Formula, Symmetry, System, Method, Ionization potential [eV]
Cs2Cd2OSe2(010) surface, "C2/m, #12", slab thickness = 4.3 Å, HISS+SOC, 3.72
MgY2Te4(110) surface, "C2/m, #12", slab thickness = 12.2 Å, r2SCAN+D3(BJ)+SOC, 5.35
WTe2 (tungsten ditelluride), "P-6m2, #187", "sheet, 3 monolayers", LDA+SOC, 4.71
CaHfO3 (calcium hafnate), "R-3, #148", "(11-20) surface plane, slab thickness = 8.3 Å", r2SCAN, 6.37